DFT results

According to r2SCAN ΔSCF on r2SCAN+rVV10 geometries, a surface Ru atom (bonded to 6 Al and 4 Ru, and to Cl and Al of the adsorbate; 0.1 Å above the adsorbate-free surface's top heavy atom; one of 2 alike) beside intact adsorbed AlCl3 on bare RuAl(110) (coverage 1.00 per nm²) (remark: its lab check passed, but had no case like this; at best metastable, as a reacted form is lower) has a Ru 3d5/2 core-level shift with respect to the substrate line of 0.14 eV, a Ru 3d5/2 initial-state shift vs. the substrate line of 0.20 eV and a Ru 3d5/2 XPS shift due to final-state effects, measured from the substrate's own peak of -0.06 eV.
According to PBEsol at r2SCAN's lattice, the Al–N complex (Al_Ga–N_O) in IGZO (InGaZnO4) in P2/m (Ga and Zn ordered in rows, charge +2, C1 but nearly Cs symmetry, local vibrational mode: the 3rd highest of 4 found about its light atoms, shared by the defect's Al and N) (remark: its lab check passed, but had no case like this; the defect has a further local mode, which wasn't calculated) has a harmonic frequency of 749 1/cm.